Simulation summary

Q: What does GGA-PBEsol give for Bi_Ta^{0} in rhombohedral Ba2BiTaO6 (40-atom supercell, referenced to the pure elements)?
A: The formation enthalpy is 7.1 eV.

Task: estimate the GGA-PBEsol result for Cs2AuMnBr6 (I4/mmm).
Answer: formation energy per atom -1.2 eV atom⁻¹